Calculated properties

Calculations on the V_Ni^0 defect (site 4 of 4) in Ni9In2Sb [#123] (supercell of 48 atoms) with SOGGA yield a density of states within about 0.4 eV of the Fermi level of 1.137 states/eV per atom.
With HSE12, we obtain for the Ag_Cu defect (site 1 of 2) in tricopper silicide [#59] (1 out of 24) a density of states within about 0.4 eV of the Fermi level of 0.202 states/eV per atom.
Calculations on TiNbCSn [#164] with r²SCAN+SOC yield a density of states within about 0.4 eV of the Fermi level of 0.485 states/eV per atom.
Calculations on the Fe_W defect (6-fold site) in NbWS3Te [#25] (12.5% Fe doping) with r²SCAN+rVV10 yield a density of states within about 0.4 eV of the Fermi level of 0.303 states/eV per atom.
With HISS, we obtain for the Be_Si defect in Ti3C2Si MAX phase (1 out of 8) a density of states within about 0.4 eV of the Fermi level of 0.227 states/eV per atom.
Calculations on the Cl_Se defect in In2TeSe [#166] (1 out of 7) with mBEEF yield a density of states within about 0.4 eV of the Fermi level of 0.459 states/eV per atom.
With rev-vdW-DF2, we obtain for the Bi_Ge defect (4-fold site) in Ba2AuIn4Ge3 [#21] (1 out of 9) a density of states within about 0.4 eV of the Fermi level of 0.402 states/eV per atom.
With HSE03, we obtain for the Be_Si defect in Co2AlSi2 [#164] (25% Be doping) a density of states within about 0.4 eV of the Fermi level of 0.460 states/eV per atom.